Crystal; Symmetry; Functional; Remark; Formation energy from the elements [eV/atom]
In12SeS3; R-3m; r2SCAN+rVV10; doubtful: it includes the strain energy of another functional's geometry; -0.30
Hg₂AlGa₃Se₄Te₄; C2; HSE06; -; -0.54
CaRuRhC₂; I-4m2; PBEsol; -; 0.08
Ca₃Bi₃As₂PSeS₂; P1; r2SCAN; -; -1.05
Ag₄Sn; I4/m; PBEsol; -; -0.03
ZrSn₂Se₆; P-31m; r2SCAN; doubtful: it includes the strain energy of another functional's geometry; -0.75
Ti₂FeIn; P4/mmm; HSE06; doubtful: it includes the strain energy of another functional's geometry; 0.04
Ta6FeIr; Pm-3; BEEF-vdW; -; -0.24
Pd₁₀Sn₂TeSe₃; Amm2; PET-OMat-S (machine-learned potential); doubtful: it includes the strain energy of another functional's geometry; -0.42
BaSi₄O₉; P-6c2; PBEsol; -; -2.97
CaCuBi; Pnma; PBEsol+D3(BJ); doubtful: it includes the strain energy of another functional's geometry; -0.50
NaAlPo₂; I4/mcm; mBEEF; doubtful: it includes the strain energy of another functional's geometry; -0.47
Pt₅Sn; Cmmm; PET-OMAD-S (machine-learned potential); -; -0.24
Ti₄BiSb₃; R3; PBEsol; -; -0.48
MgZn3Se2S2; Cmm2; r2SCAN-L; -; -1.01
HfTi₃Ta₄Si₄; Amm2; PET-OMAD-S (machine-learned potential); -; -0.60
Rh₂NiAl₃; P4/mmm; r2SCAN; -; -0.99
Sc4RhInGa2; R-3m; r2SCAN+rVV10+SOC; doubtful: it includes the strain energy of another functional's geometry; -0.71
Bi₂InSbTe₆; Imm2; PBEsol; -; -0.08
La₃Li₃Bi₃Sb; Cc; PBEsol; -; -0.80
Be₃Se₂S; C2/m; PET-OMat-S+D3(BJ) (machine-learned potential); -; -0.80
Pb₄SeTeS₂; Cmmm; MS2; doubtful: it includes the strain energy of another functional's geometry; -0.44
Zn₄SeTeS₂; Cm; LDA; -; -0.65
TaW; Fd-3m; GAM; doubtful: it includes the strain energy of another functional's geometry; -0.04
SrNi₄Sn₂; I4/mcm; SevenNet-l3i5 (machine-learned potential); -; -0.33
Cs₂NaLiTeSe; I2₁2₁2₁; BEEF-vdW; -; -1.10
Pd₆Sb₂P; P-62m; SCAN+rVV10; doubtful: it includes the strain energy of another functional's geometry; -0.44
AuO; C2/c; PBEsol; -; -0.07
Ti₃Fe₃AsP₂; P-62m; r2SCAN; -; -0.80
Nb₅SeO; Cmmm; HSE06+D3(BJ); doubtful: it relaxed to a cell whose proportions differ from the given one's by over 8%; -0.70
LaIrIn₄; Pmma; r2SCAN+SOC; doubtful: it includes the strain energy of another functional's geometry; -0.54
Ce2Co3IrB4C2; C222; PBEsol; -; -0.52